First-principles data

We ran DFT (PBE) on CaMg3CdO5 (Imm2) (remark: doubtful: it includes the strain energy of another functional's geometry) and found that its energy relative to the composition-weighted average of Mg4CdO5 and Ca4CdO5 in their Immm forms is 61.00 meV per atom.